DFT results

| formula | symmetry | system | observed | functional | net magnetic moment μ [μ_B/atom] |
|---|---|---|---|---|---|
| MnMoGe2 | P2_1, monoclinic | ε_biax = +2% in the (001) plane | - | DFT (PBE) | 0.66 |
| AgCrSeTe | R3m, rhombohedral | ε_biax = +1.5% in the (0001) plane | - | optB88-vdW | 0.75 |
| delafossite copper(I) chromite | - | lattice fixed to that of PdCrO2 | - | DFT-LDA | 0.75 |
| rhenium(VI) chloride | R-3, rhombohedral | - | - | DFT (PBEsol) | 0.14 |
| VCrCl6 | - | sheet, +0.75% biaxial strain in its plane | - | DFT (PBE) | 0.62 |
| beta-iron monoboride | - | ferromagnetic | FeB (Pnma): saturation moment per atom = 0.56 μB (extrapolated to 0 K) | r2SCAN meta-GGA | 0.96 |
| MnNbBi2 | P-3m1, trigonal | - | - | DFT (PBEsol) | 0.93 |
| Fe2PtPd | P4/mmm | - | - | WC | 1.66 |